With r2SCAN+rVV10, we obtain for the reaction [C5H14NSi]* + HfCp2Cl2 → Cl* + [C5H14NSi]Hf(C5H5)2Cl* (HfCp2Cl2 = dichlorobis(cyclopentadienyl)hafnium) at a full inhibitor layer of (dimethylamino)trimethylsilane (bound by SiMe3(NMe2) → SiC5H14N* + ½ H2; 2.0 per nm²) on bare W(110) surface (simulation cell cross-section 1.48 nm²) a Bader atomic charge of the W atom taking part in the reaction, at the transition state of 0.16 e, a Bader atomic charge of the N atom taking part in the reaction, at the transition state of -1.47 e, a Bader atomic charge of the Hf atom taking part in the reaction, at the transition state of 1.96 e and a Bader atomic charge of the Cl atom taking part in the reaction, at the transition state of -0.68 e.